{"compound": "trigonal silicon dioxide", "space_group": "P3₁21, trigonal", "system": "(11-20) facet, α-quartz structure, 17.2 Å slab, relaxed in the 1×1 cell, a corrugated cut whose sides interlock by 1.41 Å, with O outermost on both sides", "method": "r²SCAN", "remark": "may depend on the slab's thickness; the slab may have begun to change phase, so it may depend on the thickness; the clean faces are a reconstruction, which may need heat to form; may be a surface state", "lowest of the 2 distinct vacuum-referenced ionization energies [eV]": 7.92, "ionization potential, higher of its 2 distinct values [eV]": 8.28}